{"compound": "SnPbSeTe", "space_group": "Pmm2", "method": "DFT (PBEsol)", "formation energy [eV/atom]": -0.37}
{"compound": "In₃GaSbP₃", "space_group": "R3m, no. 160", "method": "DFT (r2SCAN)", "computed smallest direct gap [eV]": 0.407}
{"compound": "W₂Mo₂GeSi₇", "space_group": "P4mm, no. 99", "system": "(001) in-plane biaxial strain of -2.4%", "method": "DFT (r2SCAN)", "volume [Å³/atom]": 13.1}
{"compound": "CuO", "space_group": "P4₂/mmc, no. 131", "system": "(001) in-plane biaxial strain of +2%", "method": "DFT (PBE)", "computed band gap [eV]": 0.00}